HSE06 hybrid DFT gives an O vacancy (charge +1; the missing O was bonded to 1 In, 1 Ga and 2 Zn; nearest metals Ga at 1.8 Å, Zn at 2.1 Å, In at 2.3 Å, Zn at 2.7 Å and Ga at 3.5 Å) in a-InGaZnO4 cooled at a rate of 270 × 10¹² K/s (remark: not checked against measurements; a learned potential made the glass; it may ionize in a larger cell) an energy relative to the mean of the two neighbouring charge states (positive if this form is never stable) of 1.09 eV. HSE06 hybrid DFT gives an O vacancy with one H 3.4 Å away (charge 0; as H on metal; the missing O was bonded to 2 Ga and 1 Zn; the metals nearest to the vacant site are Ga at 1.3 Å, Ga at 2.0 Å, Zn at 2.6 Å, Zn at 3.1 Å and Zn at 3.4 Å) in amorphous In-Ga-Zn-O (In:Ga:Zn = 1:1:2) (remark: not checked against measurements; a learned potential made the glass; a separate and much higher structure than the next lower charge's) an energy relative to the mean of the two neighbouring charge states (positive if this form is never stable) of 2.17 eV. HSE06 hybrid DFT predicts that interstitial H (charge 0; as H on metal; nearest metals Ga at 1.8 Å, Ga at 2.2 Å, Ga at 2.6 Å, Ga at 2.8 Å and Ga at 3.4 Å) in Ga2O3 in the amorphous phase (remark: not checked against measurements; a learned potential made the glass) has an energy relative to the mean of the two neighbouring charge states (positive if this form is never stable, counting only the hydride at -1) of 2.35 eV. HSE06 hybrid DFT gives an O vacancy holding one H (charge 0; as H on metal; the missing O was bonded to 2 Ga and 2 Zn; nearest metals Ga at 1.6 Å, Ga at 1.7 Å, Zn at 2.1 Å, Zn at 2.4 Å and Zn at 2.9 Å) in amorphous Ga-Zn oxide (Ga:Zn = 1:1) (remark: not checked against measurements; a learned potential made the glass) an energy relative to the mean of the two neighbouring charge states (positive if this form is never stable) of 1.10 eV.